DFT results

1. the gas-phase dissociation GeCl2(NMe2)⁻ → GeCl2 + NMe2⁻: ωB97M-V//ωB97X-D3(BJ) (remark: not checked against measurements) dissociation energy (T = 0 K) 3.78 eV
2. gas-phase dissociation CoMe(CO)2⁻ → Co(CO)2⁻ + CH3: ωB97M-V//ωB97X-D3(BJ) (remark: not checked against measurements; unsure, as CCSD(T) disagrees; spin-contaminated; a ground state's spin is unsure) dissociation energy (T = 0 K) 2.36 eV
3. dissociation of WF₂(OH)⁺ into WF₂ and OH⁺ in the gas phase: ωB97M-V//ωB97X-D3(BJ) (remark: not checked against measurements; a ground state's spin is unsure; spin-contaminated) dissociation energy (T = 0 K) 9.57 eV
4. Mo(CO)₅(PF₃)⁺ → Mo(CO)₄(PF₃)⁺ + CO (gas phase): ωB97M-V//ωB97X-D3(BJ) (remark: not checked against measurements; far from the other functionals) dissociation energy (T = 0 K) 1.51 eV
5. gas-phase dissociation ZrF4(C2H4)⁺ (in loosely held pieces) → ZrF3(C2H4)⁺ + F: ωB97M-V//ωB97X-D3(BJ) (remark: not checked against measurements) dissociation energy (T = 0 K) 2.96 eV
6. dissociation of gaseous Hf(NCO)₃⁻ into Hf(NCO)₂⁻ and NCO: ωB97M-V//ωB97X-D3(BJ) (remark: not checked against measurements) dissociation energy (T = 0 K) 5.39 eV
7. gas-phase dissociation C5Me5⁻ → C9H12⁻ (SMILES CC1=C(C)C(C)=C(C)[C]1) + CH3, parent molecule: pentamethylcyclopentadienyl radical: ωB97M-V//ωB97X-D3(BJ) (remark: not checked against measurements) dissociation energy (T = 0 K) 4.48 eV
8. the gas-phase dissociation Me2NNH2⁺ → (CH3)2NNH + H⁺, parent molecule: 1,1-dimethylhydrazine: ωB97M-V//ωB97X-D3(BJ) (remark: not checked against measurements) dissociation energy (T = 0 K) 9.64 eV